Simulation summary

1. interstitial-type F defect near the boundary of non-crystalline HfO2 on non-crystalline InGa3Zn2O8, 5.4 Å inside a-InGa3Zn2O8 from interface 1, coordinated by 1 Ga (q = +1) or 2 Zn (q = -1): HSE06 hybrid DFT (remark: one site in one model; the defect moves or rebonds away from this site) net spin moment (charge state +1) 0.00 μB, length of the F atom's shortest bond, to Ga (charge state +1) 2.047 Å, intrinsic atomic orbital (IAO) charge of the F atom (charge state +1) -0.61 e